* CuMgZr2 [P4mm]: DFT (PBEsol) mean atomic volume 19.3 Å^3/atom
* MoFe3Si2 [P4/mmm], +1.6% uniaxial strain along [001]: MS-B86bl mean atomic volume 11.1 Å^3/atom
* CGePbSn [Cc], P = 5 GPa: r2SCAN meta-GGA mean atomic volume 21.6 Å^3/atom
* Pt5S3Se5Te2 [P3m1], P = 4 GPa: HSE06+D3(BJ) mean atomic volume 18.2 Å^3/atom
* BiPSc2 [P6_3/mmc]: r2SCAN meta-GGA mean atomic volume 22.6 Å^3/atom
* CuF4Mg [P2_1/c]: WC mean atomic volume 11.3 Å^3/atom
* F6LiMoRb2 [Fm-3m]: PET-OMat-S (machine-learned potential) mean atomic volume 15.5 Å^3/atom
* MgCd2ZnSe4 [Amm2]: DFT (PBEsol) mean atomic volume 26.1 Å^3/atom